Crystal	Case	Method	Result
niobium occupying one tungsten site in a single layer of 2H-WSe2 in vacuum with both in-plane lattice constants reduced by 2%	-	HSE06 hybrid DFT	charge state with the lowest formation energy at midgap EF -1 e; maximum stable charge state 0.00 e; minimum stable defect charge q_min -1 e
clean (100) surface of Si0.5Ge0.5 with a p(2×2) arrangement of buckled dimers	recoil ejection of Ge from the surface, kick 25° from the outward normal at a random open azimuth to the Ge atom, which has 2 Ge-Ge and 1 Ge-Si bonds to the surface and is outermost, 1.22 nm² cell at 0 K, one trajectory after a recoil of 6.7 eV	r2SCAN molecular dynamics	magnetic moment from the spin density inside the Ge's atomic spheres at a simulation time of 13.9 fs 0.00 μ_B; magnetic moment from the spin density inside the Ge's atomic spheres at a simulation time of 28.49 fs 0.00 μ_B; magnetic moment from the spin density inside the Ge's atomic spheres at a simulation time of 49.69 fs 0.38 μ_B; magnetic moment from the spin density inside the Ge's atomic spheres at a simulation time of 76.74 fs 0.59 μ_B; magnetic moment from the spin density inside the Ge's atomic spheres at a simulation time of 108.53 fs 0.67 μ_B; magnetic moment from the spin density inside the Ge's atomic spheres at a simulation time of 160.21 fs 0.72 μ_B